Computed values

With HSE06, we obtain for the EuAuAs (11-20) surface (P6<sub>3</sub>/mmc, No. 194) (t<sub>film</sub> = 8.8 Å) an E<sub>vac</sub> − E<sub>VBM</sub> of 3.66 eV.

With r²SCAN, we obtain for the Ta<sub>3</sub>Mn (110) surface (P4/mmm, No. 123) (t<sub>film</sub> = 6.6 Å) a density of states N(E) averaged over approximately E<sub>F</sub> ± 0.2 eV of 1.279 states/eV per atom.

Calculations on neutral antisite copper on the sulfur sublattice (Cu_S) in Cu2ZnGeS2Se2 (No. 42) (40-atom supercell, referenced to the pure elements) with r²SCAN yield a formation energy E<sub>f</sub> of 3.24 eV.

Calculations on ordered Hg<sub>0.5</sub>Zn<sub>0.5</sub>O (R-3m, No. 166) with r2SCAN+D3(BJ) yield an atomic volume of 13.3 Å³ per atom.

With BEEF-vdW, we obtain for the (11-20) surface of Ni2AuSn4 (R-3m) (8.4 Å film) (remark: doubtful: it includes the strain energy of another functional's geometry) a surface energy of 0.74 J/m².

Calculations on the ErMn<sub>2</sub>Ge<sub>2</sub> (100) surface (I4/mmm, No. 139) (t<sub>film</sub> = 5.8 Å) with r²SCAN (remark: doubtful: the cell isn't fully relaxed) yield a density of states N(E) averaged over approximately E<sub>F</sub> ± 0.2 eV of 1.091 states/eV per atom, a spin polarization near E<sub>F</sub> of -33.05 % and a highest spin magnetic moment among all atomic sites of 3.889 Bohr magnetons.

With LDA, we obtain for ordered In<sub>0.25</sub>Ga<sub>0.75</sub>Se (Cm, No. 8) (remark: doubtful: it includes the strain energy of another functional's geometry) a ΔH<sub>f</sub> of -0.53 eV atom⁻¹.

With HSE06, we obtain for YLuS<sub>3</sub> (Cmcm, No. 63) a calculated band gap of 1.58 eV.